Computed values

Formula  Space group  System  Functional  Remark  Surface energy σ [J m⁻²]
(010)-oriented Mo6Ag surface  #69  10.9 Å film  r2SCAN+SOC  doubtful: it includes the strain energy of another functional's geometry  2.57